{"compound": "ordered Cs₂Sr₂As₀.₅P₀.₅Bi", "space_group": "I4mm", "method": "r2SCAN", "ρ [g/cm3]": 4.295, "⟨dNN⟩ [Å]": 3.376, "unit cell dimension a [Å]": 7.909, "c lattice constant [Å]": 17.38, "As–neighbour distance averaged over the 4 closest atoms [Å]": 3.171, "P–neighbour distance averaged over the 4 closest atoms [Å]": 3.086}
{"compound": "InCsSe₂", "space_group": "C2/c", "method": "r2SCAN", "ρ [g/cm3]": 4.377, "⟨dNN⟩ [Å]": 2.900, "unit cell dimension a [Å]": 8.299, "lattice constant b [Å]": 12.42, "c lattice constant [Å]": 6.661, "angle β between the conventional lattice vectors a and c [°]": 116.3}
{"compound": "PtAu2", "space_group": "Cmcm", "method": "r2SCAN", "ρ [g/cm3]": 19.43, "⟨dNN⟩ [Å]": 2.795, "unit cell dimension a [Å]": 8.506, "lattice constant b [Å]": 4.946, "c lattice constant [Å]": 4.786, "mean bond length between the Au site and its 12 nearest neighbours [Å]": 2.879}
{"compound": "tetragonal NbLaO₄", "method": "r2SCAN", "ρ [g/cm3]": 5.782, "⟨dNN⟩ [Å]": 1.974, "unit cell dimension a [Å]": 5.406, "c lattice constant [Å]": 11.62, "mean bond length between the Nb site and its 4 nearest neighbours [Å]": 1.867, "lab value": "NbLaO4 (monoclinic, C2/c): density 5.906 g/cm³ (powder, X-ray density, XRD unit cell)"}